Calculated properties

formula & space group & system & functional & remark & E_form [eV] \\
\hline
SnInPt4Ba2 & P-3m1 & point defect V(Pt)^× (next to 3 In and 3 Pt), supercell size: 32 atoms, reference: pure elements & r²SCAN+SOC & doubtful: it includes the strain energy of another functional's geometry & 0.73 \\
Sr2H3B5O11 & C2 & point defect V(B)^× (site 1 of 3), supercell size: 42 atoms, reference: pure elements & GGA-PBEsol & - & 11.04 \\
RuCo2Al3 & P4/mmm & neutral Co vacancy, 24-atom cell, from the pure elements & r²SCAN & - & 1.40 \\
La3ZnO6 & Cmc21 & neutral Zn-on-La antisite (site 1 of 2), 40-atom cell, from the pure elements & r²SCAN+SOC & doubtful: it includes the strain energy of another functional's geometry & 9.23 \\
PbBaI & - & point defect V(Pb)^× in a sheet, supercell size: 24 atoms, reference: pure elements & r²SCAN & doubtful & 1.30 \\
SnBePAs & Cc & point defect V(As)^×, supercell size: 32 atoms, reference: pure elements & GGA-PBEsol & - & 1.93 \\
Ga5InP6 & Pmm2 & point defect V(P)^× (site 1 of 4), supercell size: 24 atoms, reference: pure elements & WC & doubtful: it includes the strain energy of another functional's geometry & 3.24 \\
Hg2Cd2STe3 & Pmm2 & point defect H(i)^×, supercell size: 32 atoms, reference: pure elements & AM05 & doubtful: it includes the strain energy of another functional's geometry & 0.65 \\
Fe3Ce4B6 & R-3m & point defect V(Fe)^× (6-fold site), supercell size: 52 atoms, reference: pure elements & MACE-MPA-0 (machine-learned potential) & - & 2.33 \\
Zr3Hf4C7 & R3m & point defect V(C)^× (site 1 of 7), supercell size: 42 atoms, reference: pure elements & r²SCAN+SOC & doubtful: it includes the strain energy of another functional's geometry & 1.33 \\
Mg2CdZn3S6 & Cm & neutral S vacancy (next to 3 Mg and 1 Zn), 48-atom cell, from the pure elements & r²SCAN+D4 & doubtful: it includes the strain energy of another functional's geometry & 4.69 \\
MgCa3O4 & P4/mmm & point defect Mg(Ca)^× (site 2 of 2), supercell size: 32 atoms, reference: pure elements & GGA-PBEsol & - & 0.80 \\
GaBNP & Pmc21 & neutral N vacancy, 32-atom cell, from the pure elements & PET-OMat-S (machine-learned potential) & - & 2.63 \\
SnPd6Sb2 & P-62m & point defect V(Pd)^× (12-fold site), supercell size: 27 atoms, reference: pure elements & DFT-LDA & doubtful: it includes the strain energy of another functional's geometry & 1.17 \\
BiMg15 & P-6m2 & point defect N(i)^×, 32-atom supercell, Bi-rich conditions & mBEEF & doubtful: it includes the strain energy of another functional's geometry & -1.72 \\
PtHfGe & Pnma & point defect V(Ge)^×, supercell size: 24 atoms, reference: pure elements & vdW-DF3-opt1 & doubtful: it includes the strain energy of another functional's geometry & 2.16 \\